Task: estimate the r²SCAN+D3(BJ) result for schuetteite (Hg3SO6) [P3_121, trigonal] (+2.4% biaxial (0001) strain at constant perpendicular cell length).
Answer: ⟨d_NN⟩ 1.808 Å, d_min(O–first shell) 1.477 Å and longest O bond length in the first coordination shell 2.169 Å

Task: estimate the DFT (r2SCAN) result for Pd8Ge3Si [Pmm2, orthorhombic] (using the Ni8Ge3Si cell parameters).
Answer: ⟨d_NN⟩ 2.349 Å and mean first-shell distance ⟨R⟩ for the Pd site 2.550 Å

Task: estimate the DFT-PBE result for Al4NiPt2Co [Pm, monoclinic] (using the CoPt2NiSi4 cell parameters).
Answer: ⟨d_NN⟩ 2.390 Å and mean first-shell distance ⟨R⟩ for the Al site 2.503 Å

Task: estimate the PBE+D3(BJ) result for HgClI [P-4m2, tetragonal] (applied [100]–[001] shear of +3%).
Answer: ⟨d_NN⟩ 2.668 Å, d_min(Hg–first shell) 2.514 Å and longest Hg bond length in the first coordination shell 2.858 Å

Task: estimate the DFT-PBEsol result for NaSi2N3 [Cmc2_1, orthorhombic] (applied [100]–[001] shear of +1.12%).
Answer: ⟨d_NN⟩ 1.830 Å, d_min(Na–first shell) 2.401 Å and longest Na bond length in the first coordination shell 2.593 Å

Task: estimate the DFT-PBEsol result for Mn4Na4PAs3 [P4mm, tetragonal] (+1.6% biaxial (100) strain at constant perpendicular cell length).
Answer: ⟨d_NN⟩ 2.644 Å, d_min(Na–first shell) 3.040 Å and longest Na bond length in the first coordination shell 3.555 Å

Task: estimate the DFT (r2SCAN) result for TiAlPbLaO6 [P4_2/mmc, tetragonal] (-3% biaxial (001) strain at constant perpendicular cell length).
Answer: ⟨d_NN⟩ 2.027 Å, d_min(Ti–first shell) 1.895 Å and longest Ti bond length in the first coordination shell 1.947 Å

Q: What does PBE+D3(BJ) give for Sn2NbSe6 [C2/m, monoclinic] (using the NbPt2Se6 cell parameters)?
A: The ⟨d_NN⟩ is 2.608 Å and the average distance from the Sn site to its 6 nearest neighbors is 2.678 Å.

Task: estimate the DFT-PBE result for ReBaH9 [P6_3/mmc, hexagonal] (using the SrReH9 cell parameters).
Answer: ⟨d_NN⟩ 1.774 Å and average distance from the Ba site to its 18 nearest neighbors 2.720 Å

Task: estimate the PBE+D3(BJ) result for Na2Ga2SSe3 [P3m1] (on the lattice of In2Ga2SSe3).
Answer: ⟨d_NN⟩ 2.663 Å and average distance from the Na site to its 4 nearest neighbors 2.852 Å

Task: estimate the DFT (r2SCAN) result for PtMn3O [P-4m2, tetragonal] (using the Mn3PtN cell parameters).
Answer: ⟨d_NN⟩ 2.136 Å and average distance from the O site to its 6 nearest neighbors 1.987 Å

Task: estimate the DFT-PBEsol result for Cu8O2SeS [F-43m, cubic] (-3% biaxial (001) strain at constant perpendicular cell length).
Answer: ⟨d_NN⟩ 1.854 Å, d_min(O–first shell) 1.777 Å and longest O bond length in the first coordination shell 1.828 Å